Calculated properties

Crystal; Space group; Theory; Mean atomic volume [Å³/atom]
Y₄N₃; No. 221; LAK; 17